DFT results

Calculations on neutral interstitial oxygen (O_i) in MoAl2 [Cmcm, orthorhombic] (cell size N_atoms = 36) with SCAN+rVV10 yield a DOS near EF (about ±0.4 eV) of 0.304 states/eV per atom.
With r2SCAN, we obtain for a germanium-on-aluminum substitution (Ge_Al) in CaAu8Al4 [C2/m, monoclinic] (site fraction 1/8) a unit-cell edge length a of 10.69 Å, a lattice parameter b of 9.115 Å, a cell length c of 5.580 Å, a mean dopant-site bond length (CN = 10) of 2.784 Å and a relative change in mean atomic volume of 0.705 %.
With r2SCAN, we obtain for a neutral molybdenum antisite on the tantalum site (Mo_Ta) (next to 3 Co, 4 Mo and 1 Ru) in Ta4Mo2RuCo [R-3m, rhombohedral] (cell size N_atoms = 32) a DOS near EF (about ±0.4 eV) of 0.380 states/eV per atom, a spin polarization P close to the Fermi level of 26.13 %, a net magnetic moment of the simulation cell (spin only) of 5.864 μ_B and a maximum local spin moment of 1.587 μ_B.
Calculations on NbCo2Te3 [P21/m, monoclinic] with HSEsol yield a DOS near EF (about ±0.4 eV) of 0.183 states/eV per atom and a maximum local spin moment of 1.972 μ_B.
Calculations on Ti2Nb3Ru5 (100) [C2/m, monoclinic] (film thickness 19.4 Å) with r2SCAN yield a surface formation energy of 2.5 J m⁻².
Calculations on CaGa2AsPO7 [R3, rhombohedral] with PBEsol yield an enthalpy of mixing ΔH_mix from the R32 end members CaGa2As2O7 and CaGa2P2O7 of 0.350 meV atom⁻¹.
With r2SCAN, we obtain for the (110) surface of CrRu2Zn [P4/mmm] (6.1 Å film) a surface formation energy of 2.5 J m⁻².
With PET-OMat-S (machine-learned potential), we obtain for a neutral germanium antisite on the iridium site (Ge_Ir) in Ca3Ir4Ge4 [I-43m, cubic] (33-atom supercell, elemental reference states) a formation energy of 1.8 eV.